When a pair made of Zn substituting for Al and Hf substituting for Al in Al1 N1 (charge -1, spin 1/2, about Cs symmetry, nucleus: Al with 4 N at 1.89 to 1.93 Å, 2.99 Å from the atom with the most spin, mean of 2 alike) is calculated with r²SCAN on HSE06 geometries, the ²⁷Al quadrupolar coupling constant is -1.35 MHz and the atomic spin population (Voronoi partitioning) is 0.119 electrons. We ran HSE06 on Si on Al's site next to Si on Al's site in θ-Al2O3 (space group C2/m) (charge +1, spin 1/2, on the Al site with 4 O at a mean 1.77 Å and the Al site with 4 O at a mean 1.77 Å, about Cs symmetry, nucleus: Al with 6 O at 1.85 to 1.99 Å, 3.28 Å from the atom with the most spin, mean of 2 alike) (remark: this charge is never the stable one) and found that its ²⁷Al quadrupolar coupling constant is 4.21 MHz, its asymmetry parameter η is 0.11, its atomic spin population (Voronoi partitioning) is 0.008 electrons, its integrated s spin density inside the atomic PAW sphere is 0.003 electrons, its integrated p spin density inside the atomic PAW sphere is 0.003 electrons and its d-orbital spin population in the atom's PAW sphere is 0.001 electrons.